{"formula": "Sb3GaSe4Te2", "case": "freestanding sheet, under an in-plane biaxial strain of +6%", "xc": "WC", "calculated minimum vertical band gap [eV]": 0.615}
{"formula": "rock-salt strontia", "case": "at p = 5 GPa", "xc": "GW (G0W0@LDA)", "calculated minimum vertical band gap [eV]": 5.440, "experimental value": "SrO (NaCl structure, Fm-3m) at ambient pressure: smallest direct gap = 5.79 eV (2 K, at X)"}
{"formula": "orthorhombic tungsten molybdenum oxide WMoO6", "sg": "#74", "case": "at p = 2 GPa", "xc": "SCAN", "calculated minimum vertical band gap [eV]": 0.469}
{"formula": "trigonal indium aluminum antimonide InAlSb2", "sg": "#156", "case": "applied [11-20]–[0001] shear of +1.8%", "xc": "HSE06@PBE", "calculated minimum vertical band gap [eV]": 1.074}
{"formula": "monoclinic tantalum niobium oxide TaNbO5", "sg": "#11", "case": "applied [100]–[010] shear of +3.38%", "xc": "HSE03", "calculated minimum vertical band gap [eV]": 3.850}
{"formula": "hexagonal CsBa2PCl2", "sg": "#187", "xc": "LAK", "calculated minimum vertical band gap [eV]": 1.302}
{"formula": "trigonal yttrium indium nitride YInN2", "sg": "#164", "case": "at p = 8 GPa", "xc": "HSE06@PBE", "calculated minimum vertical band gap [eV]": 2.082}
{"formula": "rhombohedral SnBiSbS4", "sg": "#160", "xc": "LDA", "calculated minimum vertical band gap [eV]": 0.426}